Relaxed structures from a DFT study of interstitial B at the Si core of the Frank partial of vacancy type in SiC (P63mc)

They can include metastable forms and reference structures, such as a clean host or a free molecule. Learned potentials proposed many of the starting structures, and made any amorphous part.

The defect in the perfect supercell (BC384Si384, charge +1), relaxed in r2SCAN:
769
Lattice="15.992 -20.1532 0 15.992 20.1532 0 0 0 12.3107" pbc="T T T"
C 17.771 -15.726 -0.001
C 10.661 -13.222 0
C 15.992 -13.219 0
C 21.322 -13.225 0
Si 14.215 -12.586 -0.001
Si 19.548 -12.589 -0.001
C 8.884 -10.7 0
C 14.215 -10.696 0
C 19.546 -10.697 0
Si 10.66 -10.074 0
Si 15.992 -10.071 0
Si 21.324 -10.075 0
C 10.66 -8.187 0
C 15.992 -8.185 0
C 21.323 -8.187 0
Si 7.106 -7.558 0
Si 12.437 -7.555 0
Si 17.769 -7.554 0
Si 23.1 -7.558 0
C 7.105 -5.663 0
C 12.437 -5.661 0
C 17.769 -5.661 0
C 23.101 -5.663 0
Si 5.328 -5.042 0.001
Si 10.66 -5.038 0
Si 15.992 -5.037 0
Si 21.323 -5.039 0
C 10.659 -3.15 0
C 21.324 -3.15 -0.001
C 5.322 -3.15 0.001
C 15.992 -3.15 0
Si 3.539 -2.533 0.009
Si 8.882 -2.521 0
Si 14.214 -2.519 0
Si 19.546 -2.52 0
C 3.525 -0.626 0.008
C 8.88 -0.625 0.001
C 14.214 -0.625 0
C 19.547 -0.625 0
Si 5.324 -0.001 0.005
Si 10.66 -0.002 0
Si 15.992 -0.002 0
Si 21.322 -0.002 -0.001
C 5.325 1.888 0
C 10.659 1.886 0
C 15.992 1.886 0
C 21.324 1.886 0
C 26.653 1.891 0
Si 7.108 2.519 0
Si 12.437 2.517 0
Si 17.768 2.517 0
Si 23.097 2.519 -0.001
C 7.106 4.413 0
C 12.437 4.411 0
C 17.769 4.41 0
C 23.101 4.413 0
Si 5.333 5.042 -0.001
Si 10.661 5.035 0
Si 15.991 5.033 0
Si 21.321 5.036 0
Si 26.647 5.047 -0.001
C 10.66 6.923 0
C 15.992 6.921 0
C 21.323 6.924 0
Si 8.885 7.556 0
Si 14.215 7.551 0
Si 19.545 7.553 0
Si 24.874 7.561 0
C 8.883 9.449 0
C 14.215 9.445 0
C 19.547 9.447 -0.001
Si 10.661 10.07 0
Si 15.992 10.067 0
Si 21.322 10.073 0
C 10.66 11.958 -0.001
C 15.993 11.955 -0.001
C 21.323 11.962 0
Si 17.772 12.581 0
C 17.775 14.473 -0.001
C 30.253 -0.63 0.077
Si 14.256 17.591 0.069
Si 15.104 -17.611 1.539
C 15.104 -15.73 1.539
Si 13.324 -15.101 1.539
Si 18.663 -15.101 1.539
C 13.327 -13.22 1.539
C 18.658 -13.219 1.539
Si 11.547 -12.589 1.539
Si 16.882 -12.586 1.539
C 11.549 -10.698 1.539
C 16.881 -10.696 1.539
C 22.211 -10.7 1.539
Si 7.994 -10.076 1.539
Si 13.326 -10.071 1.539
Si 18.659 -10.072 1.539
C 7.995 -8.188 1.539
C 13.326 -8.186 1.539
C 18.658 -8.186 1.539
C 23.988 -8.19 1.539
Si 9.771 -7.556 1.539
Si 15.103 -7.554 1.539
Si 20.435 -7.556 1.539
Si 25.765 -7.563 1.539
C 9.771 -5.662 1.539
C 15.103 -5.661 1.539
C 20.435 -5.662 1.539
C 25.765 -5.666 1.539
Si 7.994 -5.04 1.539
Si 13.326 -5.037 1.539
Si 18.657 -5.038 1.539
Si 23.988 -5.042 1.539
C 2.64 -3.154 1.539
C 7.991 -3.15 1.539
C 23.989 -3.151 1.539
C 29.274 -3.2 1.539
C 13.325 -3.15 1.539
C 18.658 -3.15 1.539
Si 6.214 -2.523 1.539
Si 11.548 -2.519 1.539
Si 16.88 -2.519 1.539
Si 22.21 -2.521 1.539
Si 27.528 -2.547 1.539
B 31.097 -1.066 1.539
C 0.796 -0.631 1.539
C 6.21 -0.626 1.539
C 11.547 -0.625 1.539
C 16.881 -0.625 1.539
C 22.212 -0.626 1.539
C 27.518 -0.633 1.539
Si 2.663 0.02 1.539
Si 7.993 -0.002 1.539
Si 13.326 -0.002 1.539
Si 18.657 -0.002 1.539
Si 23.984 -0.001 1.539
Si 29.207 0.086 1.539
C 2.656 1.897 1.539
C 7.992 1.886 1.539
C 13.325 1.886 1.539
C 18.658 1.886 1.539
C 23.989 1.888 1.539
C 29.312 1.923 1.539
Si 4.448 2.525 1.539
Si 9.772 2.518 1.539
Si 15.103 2.516 1.539
Si 20.433 2.517 1.539
Si 25.758 2.525 1.539
C 4.441 4.417 1.539
C 9.771 4.411 1.539
C 15.103 4.41 1.539
C 20.435 4.411 1.539
C 25.765 4.417 1.539
Si 7.996 5.037 1.539
Si 13.326 5.034 1.539
Si 18.657 5.034 1.539
Si 23.985 5.04 1.539
C 7.995 6.925 1.539
C 13.326 6.921 1.539
C 18.658 6.922 1.539
C 23.988 6.927 1.539
Si 6.221 7.559 1.539
Si 11.55 7.553 1.539
Si 16.88 7.551 1.539
Si 22.209 7.557 1.539
C 11.549 9.447 1.539
C 16.881 9.445 1.539
C 22.211 9.45 1.539
Si 7.997 10.075 1.539
Si 13.327 10.067 1.539
Si 18.658 10.067 1.539
C 13.326 11.956 1.539
C 18.659 11.953 1.539
Si 15.104 12.582 1.539
Si 20.433 12.59 1.539
C 15.104 14.478 1.539
C 20.432 14.487 1.539
Si 13.314 15.079 1.539
Si 18.654 15.107 1.539
Si 16.801 17.59 1.539
C 30.253 -0.63 3
Si 14.256 17.591 3.008
C 15.996 -18.23 3.084
Si 17.786 -17.607 3.084
C 17.771 -15.726 3.078
Si 15.994 -15.1 3.08
C 10.661 -13.222 3.078
C 15.992 -13.219 3.078
C 21.322 -13.225 3.078
Si 14.215 -12.586 3.078
Si 19.548 -12.589 3.078
C 8.884 -10.7 3.078
C 14.215 -10.696 3.078
C 19.546 -10.697 3.078
Si 10.66 -10.074 3.078
Si 15.992 -10.071 3.078
Si 21.324 -10.075 3.078
C 10.66 -8.187 3.078
C 15.992 -8.185 3.078
C 21.323 -8.187 3.078
Si 7.106 -7.558 3.078
Si 12.437 -7.555 3.078
Si 17.769 -7.554 3.078
Si 23.1 -7.558 3.078
C 7.105 -5.663 3.078
C 12.437 -5.661 3.078
C 17.769 -5.661 3.078
C 23.101 -5.663 3.078
Si 5.328 -5.042 3.077
Si 10.66 -5.038 3.078
Si 15.992 -5.037 3.078
Si 21.323 -5.039 3.078
Si 26.653 -5.048 3.079
C 10.659 -3.15 3.077
C 21.324 -3.15 3.078
C 26.648 -3.153 3.081
C 5.322 -3.15 3.076
C 15.992 -3.15 3.078
Si 3.539 -2.533 3.069
Si 8.882 -2.521 3.077
Si 14.214 -2.519 3.078
Si 19.546 -2.52 3.078
Si 24.873 -2.524 3.08
C 3.525 -0.626 3.07
C 8.88 -0.625 3.077
C 14.214 -0.625 3.078
C 19.547 -0.625 3.078
C 24.874 -0.626 3.079
Si 5.324 -0.001 3.073
Si 10.66 -0.002 3.077
Si 15.992 -0.002 3.078
Si 21.322 -0.002 3.078
Si 26.637 0.002 3.085
C 5.325 1.888 3.077
C 10.659 1.886 3.077
C 15.992 1.886 3.078
C 21.324 1.886 3.078
C 26.653 1.891 3.078
Si 7.108 2.519 3.078
Si 12.437 2.517 3.078
Si 17.768 2.517 3.078
Si 23.097 2.519 3.078
Si 28.416 2.545 3.088
C 7.106 4.413 3.078
C 12.437 4.411 3.078
C 17.769 4.41 3.078
C 23.101 4.413 3.078
C 28.429 4.426 3.079
Si 5.333 5.042 3.079
Si 10.661 5.035 3.078
Si 15.991 5.033 3.078
Si 21.321 5.036 3.078
Si 26.647 5.047 3.079
C 10.66 6.923 3.078
C 15.992 6.921 3.078
C 21.323 6.924 3.078
Si 8.885 7.556 3.078
Si 14.215 7.551 3.078
Si 19.545 7.553 3.078
Si 24.874 7.561 3.078
C 8.883 9.449 3.078
C 14.215 9.445 3.078
C 19.547 9.447 3.078
Si 10.661 10.07 3.078
Si 15.992 10.067 3.078
Si 21.322 10.073 3.078
C 10.66 11.958 3.078
C 15.993 11.955 3.079
C 21.323 11.962 3.078
Si 12.437 12.582 3.081
Si 17.772 12.581 3.078
C 12.435 14.474 3.083
C 17.775 14.473 3.079
Si 15.999 15.079 3.089
C 16.015 16.953 3.116
Si 16.048 -20.067 3.174
Si 15.102 -17.607 4.633
C 15.104 -15.726 4.619
Si 13.325 -15.101 4.62
Si 18.663 -15.104 4.62
C 13.327 -13.22 4.617
C 18.658 -13.221 4.617
Si 11.548 -12.589 4.617
Si 16.882 -12.587 4.617
C 11.549 -10.698 4.617
C 16.881 -10.696 4.617
C 22.211 -10.7 4.617
Si 7.995 -10.077 4.617
Si 13.326 -10.072 4.617
Si 18.659 -10.072 4.617
C 7.995 -8.189 4.616
C 13.326 -8.186 4.617
C 18.658 -8.186 4.617
C 23.988 -8.189 4.617
Si 9.772 -7.556 4.617
Si 15.103 -7.554 4.617
Si 20.435 -7.556 4.617
Si 25.765 -7.562 4.617
C 9.771 -5.662 4.616
C 15.103 -5.661 4.616
C 20.435 -5.662 4.617
C 25.765 -5.665 4.618
Si 7.994 -5.04 4.616
Si 13.326 -5.037 4.616
Si 18.657 -5.038 4.617
Si 23.988 -5.042 4.617
C 2.671 -3.154 4.621
C 7.992 -3.15 4.616
C 23.988 -3.151 4.619
C 29.333 -3.153 4.597
C 13.325 -3.15 4.616
C 18.658 -3.15 4.617
Si 6.215 -2.523 4.614
Si 11.548 -2.519 4.616
Si 16.88 -2.519 4.617
Si 22.211 -2.521 4.618
Si 27.558 -2.533 4.609
C 0.901 -0.633 4.638
C 6.208 -0.625 4.612
C 11.547 -0.625 4.616
C 16.881 -0.625 4.617
C 22.213 -0.626 4.618
C 27.564 -0.626 4.599
Si 2.68 0.003 4.627
Si 7.992 -0.002 4.614
Si 13.326 -0.002 4.616
Si 18.658 -0.002 4.617
Si 23.986 -0.001 4.619
Si 29.32 0.019 4.618
C 2.666 1.892 4.618
C 7.993 1.887 4.616
C 13.325 1.886 4.616
C 18.658 1.886 4.617
C 23.989 1.887 4.617
C 29.325 1.897 4.61
Si 4.448 2.524 4.619
Si 9.772 2.518 4.616
Si 15.103 2.516 4.616
Si 20.434 2.517 4.617
Si 25.76 2.523 4.619
C 4.442 4.417 4.617
C 9.771 4.412 4.616
C 15.103 4.41 4.617
C 20.435 4.411 4.617
C 25.766 4.415 4.617
Si 7.997 5.037 4.617
Si 13.326 5.034 4.617
Si 18.657 5.034 4.617
Si 23.985 5.039 4.617
C 7.995 6.925 4.617
C 13.326 6.922 4.617
C 18.658 6.922 4.617
C 23.988 6.926 4.617
Si 6.221 7.559 4.617
Si 11.55 7.553 4.617
Si 16.88 7.551 4.617
Si 22.21 7.556 4.617
C 11.549 9.447 4.617
C 16.881 9.445 4.617
C 22.212 9.45 4.617
Si 7.997 10.075 4.617
Si 13.326 10.066 4.617
Si 18.658 10.069 4.617
C 13.326 11.954 4.618
C 18.659 11.957 4.618
Si 15.102 12.581 4.619
Si 20.435 12.591 4.617
C 15.102 14.473 4.622
C 20.435 14.487 4.617
Si 13.33 15.107 4.614
Si 18.659 15.104 4.617
Si 16.888 17.605 4.627
C 30.216 -0.626 6.138
Si 14.217 17.619 6.142
C 15.994 -18.261 6.156
Si 17.774 -17.625 6.159
C 17.77 -15.734 6.155
Si 15.996 -15.103 6.159
C 10.662 -13.225 6.155
C 15.993 -13.22 6.156
C 21.323 -13.225 6.155
Si 14.215 -12.587 6.156
Si 19.549 -12.59 6.156
C 8.885 -10.701 6.155
C 14.215 -10.696 6.155
C 19.546 -10.698 6.155
Si 10.66 -10.074 6.155
Si 15.992 -10.071 6.155
Si 21.324 -10.075 6.155
C 10.661 -8.187 6.155
C 15.992 -8.185 6.155
C 21.323 -8.187 6.155
Si 7.107 -7.559 6.155
Si 12.437 -7.555 6.155
Si 17.769 -7.554 6.155
Si 23.1 -7.558 6.156
C 7.107 -5.664 6.156
C 12.437 -5.661 6.155
C 17.769 -5.661 6.155
C 23.101 -5.663 6.156
Si 5.332 -5.043 6.156
Si 10.66 -5.038 6.155
Si 15.991 -5.037 6.155
Si 21.323 -5.039 6.156
Si 26.657 -5.042 6.155
C 5.332 -3.152 6.156
C 10.659 -3.15 6.155
C 21.324 -3.15 6.156
C 15.991 -3.15 6.155
C 26.662 -3.149 6.152
Si 3.559 -2.526 6.157
Si 8.883 -2.52 6.154
Si 14.214 -2.519 6.155
Si 19.546 -2.52 6.156
Si 24.882 -2.523 6.154
C 3.556 -0.626 6.158
C 8.88 -0.625 6.154
C 14.214 -0.625 6.155
C 19.548 -0.625 6.156
C 24.889 -0.626 6.151
Si 0.004 0.003 6.17
Si 5.335 0 6.157
Si 10.659 -0.002 6.154
Si 15.991 -0.002 6.155
Si 21.324 -0.002 6.157
Si 26.663 -0.002 6.154
C 5.33 1.888 6.156
C 10.659 1.886 6.155
C 15.992 1.886 6.155
C 21.325 1.886 6.156
C 26.659 1.887 6.154
Si 7.11 2.52 6.156
Si 12.437 2.517 6.155
Si 17.768 2.517 6.155
Si 23.099 2.519 6.156
Si 28.428 2.525 6.16
C 7.107 4.414 6.155
C 12.437 4.411 6.155
C 17.769 4.41 6.155
C 23.101 4.412 6.156
C 28.432 4.417 6.155
Si 5.334 5.041 6.156
Si 10.661 5.035 6.155
Si 15.991 5.033 6.155
Si 21.322 5.036 6.155
Si 26.651 5.042 6.156
C 10.661 6.923 6.155
C 15.992 6.921 6.155
C 21.323 6.924 6.155
Si 8.885 7.556 6.155
Si 14.215 7.551 6.156
Si 19.546 7.553 6.156
Si 24.875 7.559 6.155
C 14.216 9.445 6.156
C 19.547 9.447 6.156
C 8.884 9.451 6.155
Si 10.662 10.072 6.155
Si 15.993 10.067 6.156
Si 21.323 10.073 6.155
C 10.662 11.962 6.156
C 15.993 11.956 6.157
C 21.323 11.962 6.156
Si 12.44 12.59 6.155
Si 17.769 12.587 6.155
C 12.441 14.487 6.155
C 17.77 14.485 6.156
Si 15.992 15.102 6.156
C 15.994 16.998 6.16
Si 15.105 -17.625 7.694
C 15.105 -15.734 7.694
Si 13.327 -15.107 7.694
Si 18.661 -15.108 7.694
C 13.327 -13.223 7.694
C 18.658 -13.222 7.694
Si 11.549 -12.591 7.694
Si 16.883 -12.587 7.694
C 11.55 -10.699 7.694
C 16.881 -10.696 7.694
C 22.212 -10.7 7.694
Si 7.995 -10.077 7.694
Si 13.326 -10.072 7.694
Si 18.659 -10.072 7.694
C 7.996 -8.189 7.694
C 13.326 -8.186 7.694
C 18.657 -8.186 7.694
C 23.989 -8.189 7.694
Si 9.772 -7.556 7.694
Si 15.103 -7.554 7.694
Si 20.435 -7.556 7.694
Si 25.766 -7.559 7.694
C 9.772 -5.662 7.694
C 15.103 -5.661 7.694
C 20.434 -5.662 7.694
C 25.768 -5.662 7.694
Si 7.996 -5.04 7.694
Si 13.326 -5.037 7.694
Si 18.657 -5.038 7.694
Si 23.99 -5.04 7.694
C 2.666 -3.152 7.694
C 7.996 -3.151 7.694
C 18.657 -3.15 7.694
C 13.325 -3.15 7.694
C 23.994 -3.15 7.694
C 29.326 -3.148 7.694
Si 6.222 -2.522 7.694
Si 11.548 -2.519 7.694
Si 16.88 -2.519 7.694
Si 22.214 -2.521 7.694
Si 27.548 -2.527 7.694
C 0.891 -0.627 7.694
C 6.219 -0.626 7.694
C 11.546 -0.625 7.694
C 16.881 -0.625 7.694
C 22.219 -0.625 7.694
C 27.551 -0.627 7.694
Si 2.67 0 7.694
Si 7.997 -0.001 7.694
Si 13.325 -0.002 7.694
Si 18.657 -0.002 7.694
Si 23.996 -0.002 7.694
Si 29.319 -0.001 7.694
C 2.666 1.889 7.694
C 7.995 1.887 7.694
C 13.325 1.886 7.694
C 18.658 1.886 7.694
C 23.992 1.886 7.694
C 29.323 1.888 7.694
Si 4.446 2.523 7.694
Si 9.773 2.518 7.694
Si 15.103 2.516 7.694
Si 20.433 2.517 7.694
Si 25.765 2.519 7.694
C 4.442 4.416 7.694
C 9.772 4.412 7.694
C 15.103 4.41 7.694
C 20.435 4.411 7.694
C 25.767 4.413 7.694
Si 7.997 5.038 7.694
Si 13.326 5.034 7.694
Si 18.657 5.034 7.694
Si 23.987 5.038 7.694
C 7.996 6.926 7.694
C 13.326 6.922 7.694
C 18.658 6.922 7.694
C 23.989 6.926 7.694
Si 6.221 7.56 7.694
Si 11.55 7.554 7.694
Si 16.881 7.551 7.694
Si 22.21 7.556 7.694
C 11.55 9.449 7.694
C 16.882 9.445 7.694
C 22.212 9.45 7.694
Si 7.997 10.076 7.694
Si 13.327 10.07 7.694
Si 18.658 10.07 7.694
C 13.327 11.959 7.694
C 18.658 11.96 7.694
Si 15.104 12.587 7.694
Si 20.434 12.591 7.694
C 15.105 14.485 7.694
C 20.434 14.488 7.694
Si 13.329 15.109 7.694
Si 18.658 15.108 7.694
Si 16.882 17.624 7.694
C 15.994 -18.261 9.232
Si 17.774 -17.625 9.23
C 17.77 -15.734 9.233
Si 15.996 -15.103 9.23
C 10.662 -13.225 9.233
C 15.993 -13.22 9.232
C 21.323 -13.225 9.233
Si 14.215 -12.587 9.232
Si 19.549 -12.59 9.232
C 8.885 -10.701 9.233
C 14.215 -10.696 9.233
C 19.546 -10.698 9.233
Si 10.66 -10.074 9.233
Si 15.992 -10.071 9.233
Si 21.324 -10.075 9.233
C 10.661 -8.187 9.233
C 15.992 -8.185 9.233
C 21.323 -8.187 9.233
Si 7.107 -7.559 9.233
Si 12.437 -7.555 9.233
Si 17.769 -7.554 9.233
Si 23.1 -7.558 9.233
C 7.107 -5.664 9.233
C 12.437 -5.661 9.233
C 17.769 -5.661 9.233
C 23.101 -5.663 9.232
Si 5.332 -5.043 9.233
Si 10.66 -5.038 9.233
Si 15.991 -5.037 9.233
Si 21.323 -5.039 9.232
Si 26.657 -5.042 9.233
C 5.332 -3.152 9.232
C 10.659 -3.15 9.233
C 21.324 -3.15 9.232
C 15.991 -3.15 9.233
C 26.662 -3.149 9.236
Si 3.559 -2.526 9.232
Si 8.883 -2.52 9.234
Si 14.214 -2.519 9.233
Si 19.546 -2.52 9.232
Si 24.882 -2.523 9.234
C 3.556 -0.626 9.23
C 8.88 -0.625 9.235
C 14.214 -0.625 9.233
C 19.548 -0.625 9.232
C 24.889 -0.626 9.237
Si 0.004 0.003 9.219
Si 5.335 0 9.232
Si 10.659 -0.002 9.234
Si 15.991 -0.002 9.233
Si 21.324 -0.002 9.232
Si 26.663 -0.002 9.235
C 5.33 1.888 9.232
C 10.659 1.886 9.233
C 15.992 1.886 9.233
C 21.325 1.886 9.232
C 26.659 1.887 9.235
Si 7.11 2.52 9.232
Si 12.437 2.517 9.233
Si 17.768 2.517 9.233
Si 23.099 2.519 9.232
Si 28.428 2.525 9.229
C 7.107 4.414 9.233
C 12.437 4.411 9.233
C 17.769 4.41 9.233
C 23.101 4.412 9.232
C 28.432 4.417 9.233
Si 5.334 5.041 9.232
Si 10.661 5.035 9.233
Si 15.991 5.033 9.233
Si 21.322 5.036 9.233
Si 26.651 5.042 9.232
C 10.661 6.923 9.233
C 15.992 6.921 9.233
C 21.323 6.924 9.233
Si 8.885 7.556 9.233
Si 14.215 7.551 9.233
Si 19.546 7.553 9.233
Si 24.875 7.559 9.233
C 14.216 9.445 9.232
C 19.547 9.447 9.232
C 8.884 9.451 9.233
Si 10.662 10.072 9.233
Si 15.993 10.067 9.232
Si 21.323 10.073 9.233
C 10.662 11.962 9.233
C 15.993 11.956 9.232
C 21.323 11.962 9.233
Si 12.44 12.59 9.233
Si 17.769 12.587 9.233
C 12.441 14.487 9.233
C 17.77 14.485 9.232
Si 15.992 15.102 9.232
C 15.994 16.998 9.228
Si 14.217 17.619 9.246
C 30.216 -0.626 9.251
Si 15.102 -17.607 10.755
C 15.104 -15.726 10.77
Si 13.325 -15.101 10.768
Si 18.663 -15.104 10.768
C 13.327 -13.22 10.771
C 18.658 -13.221 10.771
Si 11.548 -12.589 10.771
Si 16.882 -12.587 10.771
C 11.549 -10.698 10.772
C 16.881 -10.696 10.772
C 22.211 -10.7 10.772
Si 7.995 -10.077 10.772
Si 13.326 -10.072 10.771
Si 18.659 -10.072 10.771
C 7.995 -8.189 10.772
C 13.326 -8.186 10.772
C 18.658 -8.186 10.772
C 23.988 -8.189 10.771
Si 9.772 -7.556 10.772
Si 15.103 -7.554 10.772
Si 20.435 -7.556 10.772
Si 25.765 -7.562 10.771
C 9.771 -5.662 10.772
C 15.103 -5.661 10.772
C 20.435 -5.662 10.771
C 25.765 -5.665 10.77
Si 7.994 -5.04 10.772
Si 13.326 -5.037 10.772
Si 18.657 -5.038 10.772
Si 23.988 -5.042 10.771
C 2.671 -3.154 10.767
C 7.992 -3.15 10.773
C 23.988 -3.151 10.77
C 29.333 -3.153 10.791
C 13.325 -3.15 10.772
C 18.658 -3.15 10.771
Si 6.215 -2.523 10.774
Si 11.548 -2.519 10.772
Si 16.88 -2.519 10.772
Si 22.211 -2.521 10.77
Si 27.558 -2.533 10.779
C 0.901 -0.633 10.751
C 6.209 -0.625 10.776
C 11.547 -0.625 10.772
C 16.881 -0.625 10.771
C 22.213 -0.626 10.771
C 27.564 -0.626 10.789
Si 2.68 0.003 10.761
Si 7.992 -0.002 10.774
Si 13.326 -0.002 10.772
Si 18.658 -0.002 10.771
Si 23.986 -0.001 10.769
Si 29.32 0.019 10.77
C 2.666 1.892 10.77
C 7.993 1.887 10.772
C 13.325 1.886 10.772
C 18.658 1.886 10.771
C 23.989 1.887 10.771
C 29.325 1.897 10.778
Si 4.448 2.524 10.769
Si 9.772 2.518 10.772
Si 15.103 2.516 10.772
Si 20.434 2.517 10.771
Si 25.76 2.523 10.769
C 4.442 4.417 10.771
C 9.771 4.412 10.772
C 15.103 4.41 10.772
C 20.435 4.411 10.772
C 25.766 4.415 10.771
Si 7.997 5.037 10.772
Si 13.326 5.034 10.772
Si 18.657 5.034 10.772
Si 23.985 5.039 10.771
C 7.995 6.925 10.772
C 13.326 6.922 10.772
C 18.658 6.922 10.771
C 23.988 6.926 10.772
Si 6.221 7.559 10.771
Si 11.55 7.553 10.772
Si 16.88 7.551 10.771
Si 22.21 7.556 10.772
C 11.549 9.447 10.771
C 16.881 9.445 10.771
C 22.212 9.45 10.772
Si 7.997 10.075 10.772
Si 13.326 10.066 10.771
Si 18.658 10.069 10.771
C 13.326 11.954 10.77
C 18.659 11.957 10.77
Si 15.102 12.581 10.769
Si 20.435 12.591 10.771
C 15.102 14.473 10.766
C 20.435 14.487 10.771
Si 13.33 15.107 10.774
Si 18.659 15.104 10.772
Si 16.888 17.605 10.761
Si 16.048 -20.067 12.214
C 15.996 -18.23 12.304
Si 17.786 -17.607 12.304
Si 15.994 -15.1 12.309
Si 26.653 -5.048 12.309
C 26.648 -3.153 12.307
Si 24.873 -2.524 12.308
C 24.874 -0.626 12.309
Si 26.637 0.002 12.303
Si 28.416 2.545 12.3
C 28.429 4.426 12.309
Si 12.437 12.582 12.307
C 12.435 14.474 12.305
Si 15.999 15.079 12.299
C 16.015 16.953 12.272
